{"compound": "4H-SiC", "space_group": "P63mc", "system": "Mg on C's site, 4H polytype, quasi-cubic (k) C site, charge +2, 2 unpaired electrons, Mg relaxed off the site, no free-carrier scattering, 1e20 defects/cm³, averaged over directions", "method": "PBEsol (partly with r2SCAN force constants) + T-matrix and Boltzmann transport", "remark": "the same calculation in r2SCAN missed its lab check on dopants that give free carriers; the defect's scattering is probably a little low; leaves out scattering by the defect's spin or reorientation; may not be converged in the phonon mesh; from a small supercell, whose images affect the defect strongly", "relative lowering of the 300 K lattice thermal conductivity [%]": 67, "additional thermal resistivity at 300 K [m K/kW]": 4.8}
{"compound": "zinc-blende InP", "space_group": "F-43m", "system": "Sc on In's site, neutral, 1e20 defects/cm³", "method": "r2SCAN + T-matrix and Boltzmann transport", "remark": "this method missed its lab check", "relative lowering of the 300 K lattice thermal conductivity [%]": 57, "additional thermal resistivity at 300 K [m K/kW]": 20}
{"compound": "wurtzite AlN", "space_group": "P6_3mc", "system": "tantalum atom occupying an aluminum lattice site, charge state +2, free-carrier scattering neglected, defect concentration 1 × 10²⁰ cm⁻³, directionally averaged", "method": "PBEsol (partly with r2SCAN force constants) + T-matrix and Boltzmann transport", "remark": "the same calculation in r2SCAN missed its lab check on dopants that give free carriers; the defect's scattering is probably a little low", "relative lowering of the 300 K lattice thermal conductivity [%]": 70, "additional thermal resistivity at 300 K [m K/kW]": 7.3}
{"compound": "rutile GeO2", "system": "yttrium atom occupying a germanium lattice site, charge state -1, free-carrier scattering neglected, defect concentration 1 × 10²⁰ cm⁻³, directionally averaged", "method": "PBEsol (partly with r2SCAN force constants) + T-matrix and Boltzmann transport", "remark": "the same calculation in r2SCAN missed its lab check on dopants that give free carriers; the defect's scattering is probably a little low; rough, as an atom is too loosely held to be harmonic", "relative lowering of the 300 K lattice thermal conductivity [%]": 22, "additional thermal resistivity at 300 K [m K/kW]": 6.4}